At the r2SCAN+rVV10 level, a freestanding anatase-phase (I41/amd) TiO2 nanosheet with (101) faces and 4 cation layers ((2×1) surface cell of 39 Å², 4 HF adsorbed per side) (remark: not checked against measurements; some molecules are loosely bound and turn easily; sensitive to the arrangement of H; the k-mesh can miss a band edge) shows an electron affinity (from the bulk band edge, face with the higher vacuum level) of 6.26 eV and an electron affinity (from the bulk band edge, face with the lower vacuum level) of 5.79 eV.

At the r2SCAN+rVV10 level, a free-standing HfO2 slab (parent phase: polar orthorhombic Pca21, orientation: (011), cation layers: 8) (polarization axis c, -3% applied biaxial strain, adsorbate-free) (remark: not checked against measurements; it may have no barrier to the lower form; only metastable; the k-mesh can miss a band edge) shows an electron affinity (from the bulk band edge, polarization's positive face) of 1.65 eV and an electron affinity (from the bulk band edge, polarization's negative face) of 3.18 eV.

At the r2SCAN+rVV10 level, an m-ZrO2 (110) slab in vacuum (P21/c, 8 cation layers) (1 O removed per 39 Å² of each surface, with 2 F added in place of each) (remark: not checked against measurements; the k-mesh can miss a band edge) shows an electron affinity (from the bulk band edge, mean of both faces) of 4.17 eV.

At the HSE06 on r2SCAN+rVV10 geometries level, a free-standing Hf0.5Zr0.5O2 slab (parent phase: polar orthorhombic Pca21, orientation: (011), cation layers: 8) (polar axis c, Hf and Zr in alternate planes, with 1 × (O replaced by N on the positive face and O replaced by F on the negative face) per 37 Å² cell) (remark: not checked against measurements; the k-mesh can miss a band edge) shows an electron affinity (from the bulk band edge, polarization's positive face) of 1.38 eV and an electron affinity (from the bulk band edge, polarization's negative face) of 1.51 eV.

According to one-shot HSE06 on r2SCAN+rVV10 orbitals and geometries, an unsupported ultrathin film of alpha-phase Al2O3 (corundum, R-3c) consisting of 8 cation layers parallel to (01-12) (Miller indices refer to a 4.8 × 4.8 × 13.0 Å cell, 1 O per 24 Å² cell on each surface replaced by 2 F each) (remark: not checked against measurements; the k-mesh can miss a band edge) has an electron affinity (from the bulk band edge, mean of both faces) of 2.59 eV.

At the r2SCAN+rVV10 level, a freestanding rutile-type SnO2 (P42/mnm) nanosheet with (100) faces and a thickness of 10 cation layers (no adsorbates) (remark: not checked against measurements; the k-mesh can miss a band edge) shows an electron affinity (from the bulk band edge, mean of both faces) of 6.59 eV.

According to one-shot HSE06 on r2SCAN+rVV10 orbitals and geometries, a free-standing (100) film of 7 cation layers cut from cubic (fluorite, Fm-3m) CeO2 (bare) (remark: not checked against measurements; one-shot gaps come out too wide in this compound; the k-mesh can miss a band edge) has an electron affinity (mean of both faces) of 3.64 eV and a computed band gap (counting any surface states) of 4.14 eV.

According to r2SCAN+rVV10, a free-standing wurtzite (P6_3mc) GaN(11-20) slab with 10 cation layers (pristine surfaces, ε_biaxial = +2%) (remark: not checked against measurements; the k-mesh can miss a band edge) has an electron affinity (from the bulk band edge, mean of both faces) of 4.07 eV.

At the r2SCAN+rVV10 level, a freestanding (100)-oriented film of rocksalt MgO (Fm-3m, 8 cation layers thick) (2×2 periodicity, 2 × (oxygen exchanged for NH) on each of the two faces per 35 Å² cell) (remark: not checked against measurements; sensitive to the arrangement of H; the k-mesh can miss a band edge) shows an electron affinity (from the bulk band edge, mean of both faces) of -0.54 eV.